When C at the Σ9 (114)[1-10] symmetric tilt boundary in face-centred cubic Cu (interstitial solute, areal density 3.69 nm⁻²) is calculated with r²SCAN (remark: a lower structure may exist; the solute changed the boundary's structure), the minimum C-Cu distance is 2.03 Å, the d_min(C-C) is 2.53 Å, the net Bader charge of the C solute atom is -0.94 e and the solute-induced expansion normal to the boundary (relative to the clean boundary) is 0.35 Å.